DFT results

crystal; case; method; remark; ¹⁷O QCC (C_Q) [MHz]
amorphous InGaZnO4; "O atom (bonded to 1 In and 2 Zn; to 1 In, 1 Ga and 2 Zn without the defect; 3.49 Å from the defect) at interstitial H (charge +1; as a hydroxyl; nearest metals Ga at 2.4 Å, Zn at 2.6 Å, Ga at 2.6 Å, Ga at 3.1 Å and Zn at 3.1 Å)"; HSE06 on r2SCAN geometries; "such values missed their lab check; a learned potential made the glass; the sign means little, as η is near 1"; 2.72